The P_{Se} defect (next to 3 Sb) in Ge₂Sb₄Se₃Te₅ (space group Cm) (1 in 9) was studied in r²SCAN+rVV10, where its ΔE_sub equals 0.87 eV.